According to HISS+SOC, Al3In3As4Sb2 [No. 8] has a calculated band gap of 0.90 eV.
At the HSE12s level, PdAg [No. 129] (superlattice with 2/2 periodicity) shows a calculated band gap of 0.00 eV.
According to WC, Al2C [No. 194] has a calculated band gap of 0.00 eV.
At the PBEsol level, Na2Ti2O5 [C2/m] shows a calculated band gap of 3.19 eV.
At the mBEEF level, IrNiLa2 [No. 8] shows a calculated band gap of 0.00 eV.
According to evGW0@r2SCAN, Zn3MgS2Se2 [No. 160] (-1% uniaxial deformation along [0001]) has a calculated band gap of 3.15 eV.
According to LDA, Ta2ZrGe2Si4 [No. 21] has a calculated band gap of 0.00 eV.
At the HISS+SOC level, SbSeCl [No. 12] (+3% equibiaxial strain in (100)) shows a calculated band gap of 1.54 eV.
According to HISS+SOC, CdRu2V [No. 225] (under 10 GPa) has a calculated band gap of 0.00 eV.
At the PBEsol level, RbHPo [No. 38] shows a calculated band gap of 0.00 eV.
Experimentally, unstrained FeCo (phase not stated) has a band gap of 0 eV (metallic, no gap). According to HSE06, B2 FeCo [No. 221] (+1.2% equibiaxial strain in (110)) has a calculated band gap of 0.00 eV.
According to HSE06, GaVF6 [No. 148] (+0.75% equibiaxial strain in (0001)) has a calculated band gap of 3.71 eV.
According to r2SCAN, TiSiC2 [No. 160] (+2% equibiaxial strain in (0001)) has a calculated band gap of 1.35 eV.
According to HSE06, Rb2SeCl4IBr [No. 107] has a calculated band gap of 2.38 eV.
According to vdW-DF2, WSnS2Te2 [No. 156] has a calculated band gap of 0.00 eV.
According to SCAN+rVV10, Li3PSe4 (lithium tetraselenophosphate) [No. 215] has a calculated band gap of 2.34 eV.
According to r2SCAN, PdCaO3 [No. 63] has a calculated band gap of 1.09 eV.
According to PBEsol, Sn4As7N [No. 146] has a calculated band gap of 0.00 eV.
Measurements on unstrained NbN (phase not stated) find a band gap of 0 eV (a metal, no gap). At the PBEsol level, WC-type niobium nitride [No. 187] (under +3% shear between [11-20] and [1-100]) shows a calculated band gap of 0.00 eV.
According to LC-ωPBE+SOC, SnMg2Cs4Si [No. 38] has a calculated band gap of 4.46 eV.
According to r2SCAN, BiScLu2O6 [No. 146] has a calculated band gap of 3.45 eV.
According to GW (G₀W₀@HSE06), Mg2Na2SbAs [No. 129] (superlattice with 2/2 periodicity) has a calculated band gap of 2.01 eV.
According to HSE06, TiSi3C4 [No. 160] has a calculated band gap of 1.81 eV.
According to HISS, BiGaO3 [Cm] (at 9 GPa) has a calculated band gap of 3.61 eV.